r2SCAN run on Sc8MgIr2 [C2/m] finished: first-neighbor distance r(Sc–Ir) = 2.66 Å, first-neighbor distance r(Sc–Mg) = 3.02 Å
r2SCAN run on BaMgAgGa2 [Imm2, No. 44] finished: distance between nearest gallium atoms = 2.69 Å, first-neighbor distance r(Mg–Ga) = 2.75 Å, first-neighbor distance r(Mg–Ag) = 2.76 Å, first-neighbor distance r(Ba–Ag) = 3.49 Å
r²SCAN+U run on FeInAlF6 [C2, No. 5] finished: density of states effective mass for electrons = 1.0 m_0, electron effective density of states (Nc) at 300 K = 2.5e+19 cm^-3, gap to the next-higher conduction band in the same spin channel = 0.27 eV, energy of the opposite-spin conduction band minimum above the CBM = 0.16 eV, hole DOS mass mdh = 27 m_0, VB effective density of states at 300 K = 3.4e+21 cm^-3
r²SCAN+rVV10 run on CaSnSb [Cmcm, No. 63] finished: optical absorption per unit volume of a small spherical particle in water between 400 and 700 nm = 18 μm²/μm³, optical absorption per unit volume of a small spherical particle in water between 700 and 1350 nm = 4.4 μm²/μm³